DFT results

HSE06 predicts that an oxygen self-interstitial in ordered Ge₀.₇₅Si₀.₂₅O₂ (P3₂21, trigonal) has a transition level ε(1+/2+) measured from the VBM of 1.56 eV, a transition level ε(1+/2+) measured down from the CBM of 4.38 eV, a transition level ε(0/1+) measured from the VBM of 1.70 eV, a transition level ε(0/1+) measured down from the CBM of 4.24 eV, a transition level ε(1-/0) measured from the VBM of 3.62 eV and a transition level ε(1-/0) measured down from the CBM of 2.32 eV.

HSE06 gives the (111) surface plane of strontium zinc arsenide Sr₂Zn₂As₃ (C2/m, monoclinic) (Sr termination above Zn, from the bulk band edges) an E_vac − E_VBM of 3.0 eV.

HSE06 predicts that F on S's site next to W on Mo's site in 2H-MoS2 (P63/mmc) has an E_b (Fermi level at the valence band maximum, > 0 is attractive) of -0.06 eV, an E_b (Fermi level in the middle of the gap, > 0 is attractive) of -0.02 eV, an E_b (Fermi level at the conduction band minimum, > 0 is attractive) of -0.04 eV and an E_b (neutral pair from neutral constituents, > 0 is attractive) of -0.02 eV.

r2SCAN gives the (20-1) surface plane of nickel rhodium selenide NiRh₂Se₄ (C2/m, monoclinic) (Se termination above Rh, Se and Ni) a tensile surface stress τ averaged over in-plane directions of 1.3 N/m.